Computed values

bare (110)-oriented InAs substrate, etch step CH3F(g) → CH3 (on 1 As) + F (on 1 In) (CH3F breaking its C-F bond), A_cell = 1.57 nm² by r2SCAN+rVV10 => fluorine–carbon separation in the transition state for the bond that breaks 1.84 Å, lower bound on the imaginary frequency of the transition state 480 cm^-1